Calculated properties

We ran DFT (r2SCAN) on the 12 O atoms (those within 4 Å of the defect) at an O vacancy (charge 0; the missing O was bonded to 3 Ga; nearest metals Ga at 1.4 Å, Ga at 1.7 Å, Ga at 2.3 Å, Ga at 3.0 Å and Ga at 3.6 Å) in Ga2O3 in the amorphous state (remark: not checked against measurements; a learned potential made the glass) and found that its mean initial-state O 1s binding-energy shift (relative to the same atoms without the defect) is -0.01 eV.

When the 16 O atoms (those within 4 Å of the defect) at an O vacancy holding one H (charge -1; as H on metal; the missing O was bonded to 3 In and 1 Zn; nearest metals In at 1.6 Å, In at 2.0 Å, Zn at 2.3 Å, In at 2.7 Å and In at 3.6 Å) in amorphous oxide of In and Zn in the atomic ratio 1:3 is calculated with DFT (r2SCAN) (remark: not checked against measurements; a learned potential made the glass; it may ionize in a larger cell; metals trap two of the electrons, and in HSE06 such forms are almost never as stable as charge +1; without the cell's charged background, about 0.2 eV higher per unit of positive charge), the mean initial-state O 1s binding-energy shift (relative to the same atoms without the defect) is -0.18 eV.

When the 12 O atoms (those within 4 Å of the defect) at an O vacancy (charge +2; the missing O was bonded to 1 Ga and 3 Zn; nearest metals Zn at 1.8 Å, Zn at 2.1 Å, Zn at 2.3 Å, Ga at 2.5 Å and Zn at 3.2 Å) in amorphous Ga-Zn oxide (Ga:Zn = 1:5) is calculated with DFT (r2SCAN) (remark: not checked against measurements; a learned potential made the glass; without the cell's charged background, about 0.2 eV higher per unit of positive charge), the mean initial-state O 1s binding-energy shift (relative to the same atoms without the defect) is 0.21 eV.

We ran DFT (r2SCAN) on the 12 O atoms (those within 4 Å of the defect) at an O vacancy (charge 0; the missing O was bonded to 1 In and 2 Ga; nearest metals In at 1.5 Å, Ga at 1.8 Å, Ga at 2.5 Å, Ga at 3.0 Å and Ga at 3.6 Å) in amorphous In-Ga oxide (In:Ga = 1:1) (remark: not checked against measurements; a learned potential made the glass) and found that its mean initial-state O 1s binding-energy shift (relative to the same atoms without the defect) is 0.15 eV.

We ran DFT (r2SCAN) on the 16 O atoms (those within 4 Å of the defect) at an O vacancy holding one H (charge -1; as H on metal; the missing O was bonded to 1 In and 2 Ga; nearest metals Ga at 1.3 Å, Ga at 1.8 Å, In at 2.4 Å, Ga at 3.1 Å and Ga at 3.6 Å) in amorphous oxide of In and Ga in the atomic ratio 1:5 (remark: not checked against measurements; a learned potential made the glass; the structure isn't a minimum in HSE06; it may ionize in a larger cell; metals trap two of the electrons, and in HSE06 such forms are almost never as stable as charge +1; without the cell's charged background, about 0.2 eV higher per unit of positive charge) and found that its mean initial-state O 1s binding-energy shift (relative to the same atoms without the defect) is -0.18 eV.

When the 17 O atoms (those within 4 Å of the defect) at an O vacancy with one H 3.9 Å away (charge -1; as H on metal; the missing O was bonded to 2 In and 1 Ga; the metals nearest to the vacant site are In at 1.6 Å, In at 2.0 Å, In at 2.9 Å, In at 3.5 Å and Ga at 3.5 Å) in reduced-density amorphous InGaZnO4 (ρ = 5.24 g cm⁻³) is calculated with DFT (r2SCAN) (remark: not checked against measurements; a learned potential made the glass; metals trap two of the electrons, and in HSE06 such forms are almost never as stable as charge +1; without the cell's charged background, about 0.2 eV higher per unit of positive charge), the mean initial-state O 1s binding-energy shift (relative to the same atoms without the defect) is -0.19 eV.